[HSE06 on r²SCAN geometries] amorphous InGaZnO4, In atom (neighbours O at 2.05, 2.06, 2.06 and 2.07 Å; H at 1.98 Å; nearest metal Zn at 2.98 Å; 1.98 Å from the defect) at interstitial H (charge 0; as H on metal; nearest metals Zn at 1.6 Å, In at 2.0 Å, Zn at 2.5 Å, Zn at 2.7 Å and Ga at 3.0 Å) (remark: a learned potential made the glass; the structure isn't a minimum in HSE06; this method's Ga and In couplings were 30 to 70% too small in two measured radicals; the isotropic part lacks core polarization; this form is never the stable one in HSE06): a_iso(¹¹⁵In) = -294 MHz, principal ¹¹⁵In hyperfine coupling constant of least magnitude = -267 MHz, principal value of A(¹¹⁵In) with the second-largest magnitude = -301 MHz, principal value of A(¹¹⁵In) with the largest magnitude = -313 MHz